First-principles data

Task: estimate the HSE03 result for MnCo3Fe6Ni6 in I4mm (remark: doubtful: it includes the strain energy of another functional's geometry).
Answer: ΔE_mix vs. P4mm Mn₂Fe₃Ni₃ and P4mm Co₂Fe₃Ni₃ 27.91 meV atom⁻¹